Computed values

When the second transition state in the aqueous cleavage of the Si-O bond of Si(CH3)(OH)2-OSiH3 (a cluster model of a low-k organosilicate) by H2O2 (keeping its O-O bond) (3 further explicit waters, etchant at 1 mol/L, associative path; at this point: H transfer) is calculated with B3LYP-D4/C-PCM, the Si–O_LG distance (LG: leaving group) is 1.908 Å and the magnitude of the imaginary frequency ν‡ is 559 cm-1.
When the sixth transition state in the aqueous cleavage of the Si-O bond of Si(NH2)2(OH)-OSiH3 (a cluster model of silicon oxynitride) by H3PO4 with H3O⁺ (3 further explicit waters, etchant at 1 mol/L, its parts already together, associative path; at this point: H transfer) is calculated with B3LYP-D4/C-PCM, the Si–O_LG distance (LG: leaving group) is 1.730 Å and the magnitude of the imaginary frequency ν‡ is 469 cm-1.
When the first transition state in the aqueous cleavage of the Si-O bond of Si(OSiH3)F2-OSiH3 (a cluster model of SiO2) by water (6 further explicit waters, in pure water, associative path; at this point: Si-O forms) is calculated with B3LYP-D4/C-PCM, the Si–O_LG distance (LG: leaving group) is 1.613 Å, the magnitude of the imaginary frequency ν‡ is 149 cm-1, the length of the partially formed Si-O bond is 2.258 Å and the angle between the forming bond and the leaving-group bond is 83 deg.
When the second transition state in the aqueous cleavage of the Si-O bond of Si(OH)3-OPO(OH)2 (a cluster model of phosphosilicate glass) by OH⁻ with N(CH3)4⁺ (3 further explicit waters, etchant at 1 mol/L, its parts already together, associative path; at this point: Si-O breaks) is calculated with B3LYP-D4/C-PCM, the Si–O_LG distance (LG: leaving group) is 2.222 Å and the magnitude of the imaginary frequency ν‡ is 166 cm-1.
We ran B3LYP-D4/C-PCM on the second intermediate in Si–O bond cleavage of Si(OH)3-OSi(OH)3 (SiO2 cluster model) by HF in water (6 further explicit waters, etchant at 1 mol/L, associative path; at this point: adduct) and found that its Si–O_LG distance (LG: leaving group) is 1.927 Å, its internuclear separation R(Si–F) of the new bond is 1.691 Å and its angle between the newly formed bond and the leaving-group bond is 176 deg.